First-principles data

the transition state of the gas-phase ligand exchange Ti(CH3)2CpCl + Al(CH3)3 → Ti(CH3)3Cp + Al(CH3)2Cl (singlet path) was studied in ωB97X-D3(BJ), where its bond-breaking Ti···Cl distance equals 2.35 Å, its MBO of the breaking Ti–Cl bond equals 0.76, its bond-breaking Al···C distance equals 1.99 Å, its MBO of the breaking Al–C bond equals 0.95, its r(Ti–C) for the bond being formed equals 3.20 Å and its Mayer bond order (MBO) of the Ti–C bond being formed equals 0.12. Within ωB97X-D3(BJ), the gas-phase reaction TiH(CH3)Cl2 + H2 → TiH2(CH3)Cl + HCl is found to have a reacting Ti-Cl bond length in reactant 1 of 2.18 Å, a BO_Mayer(Ti–Cl) of the reacting bond in reactant 1 of 1.11, a q_Hirshfeld(Ti) in the first reactant of 0.47 e, a bond length r(H–H) for the reacting bond of reactant 2 of 0.76 Å and a Mayer bond order of the reactive hydrogen–hydrogen bond in reactant 2 of 1.00. the gas-phase ligand exchange TiF4 + SiCl(CH3)3 → TiClF3 + SiF(CH3)3 was studied in ωB97X-D3(BJ), where its length of the newly formed Ti–Cl bond in the first product equals 2.17 Å, its Mayer bond index for the Ti-Cl bond formed in the first product equals 1.12, its Hirshfeld partial charge on the Ti atom of the first product equals 0.74 e, its r(Si–F) for the bond formed in the second product equals 1.62 Å, its Mayer bond order (MBO) of the newly formed Si–F bond in the second product equals 1.07 and its Hirshfeld partial charge q(Si) in the second product equals 0.45 e. Within ωB97X-D3(BJ), the gas-phase protolysis TiClI3 + HCl → TiCl2I2 + HI is found to have a length of the newly formed Ti–Cl bond in the first product of 2.15 Å, a Mayer bond index for the Ti-Cl bond formed in the first product of 1.22, a Hirshfeld partial charge on the Ti atom of the first product of 0.29 e, a r(H–I) for the bond formed in the second product of 1.61 Å and a Mayer bond order (MBO) of the newly formed H–I bond in the second product of 0.99.